Simulation summary

With HSE03, we obtain for MnRh5Ga6 (Immm) a DOS near EF (about ±0.4 eV) of 0.208 states/eV per atom.
Calculations on PtAg7 (Fm-3m) with LDA yield a DOS near EF (about ±0.2 eV) of 0.240 states/eV per atom.
With GGA-PBEsol, we obtain for Pt3Ni5 (R3m) (ferromagnetic configuration) a volume per atom of 12.5 Å³/atom.
Calculations on InGa2Se4 (P-42m) ((100) in-plane biaxial strain of -1.2%) with HSE yield a computed bandgap of 0.00 eV.
Calculations on Ga5Al3P8 (Amm2) (uniaxial strain ∥ [001]: -2%) with r²SCAN yield a computed bandgap of 1.69 eV.
Calculations on antifluorite Mg2Ge (Fm-3m) with MN12-SX yield a computed bandgap of 0.71 eV. When it is measured, the band gap is 0.54 eV (antifluorite, 298 K, indirect).
With r²SCAN, we obtain for Mg4Zn3O7 (R-3m) ((0001) in-plane biaxial strain of -3%) a directionally averaged hole effective mass (harmonic mean) of 1.204 m_0, a strain energy per atom of 22.41 meV/atom and an avg. in-plane stress (+ = tension) of -13.06 GPa.
With MACE-MPA-0 (machine-learned potential), we obtain for Fe5Pt3 (I4/mmm) an elastic tensor component C44 of 106.9 GPa, a Poisson's ratio from the Hill-averaged bulk and shear moduli of 0.337, a polycrystalline P-wave velocity of 4.801 km/s, an aggregate shear-wave velocity VS of 2.383 km/s and a θD from elastic constants of 333.7 K.